Simulation summary

At the transition-state theory on rev-vdW-DF2//r2SCAN+rVV10 (no better than guessing on published processes) level, the initial uptake of (1-ethyl-1,4-cyclohexadiene)(ethylbenzene)ruthenium after the inhibitor acetic acid (100 Pa; a full layer wherever it stays) on bare Ru(0001) versus amorphous SiO2 with 4.1 OH per nm² (precursor at 10 Pa) (remark: this method missed its lab check on sticking probabilities; first steps on ideal surfaces, not a film's selectivity; one patch of a glass that a learned potential made; the reference surface relaxed to a lower form; the slab has a lower form; this approach missed its lab check on selectivity; uptake on Ru(0001) is rough; uptake on SiO2 is rough) shows a log10 of the uptake rate on Ru(0001) over that on SiO2 (150 °C) of -13.8.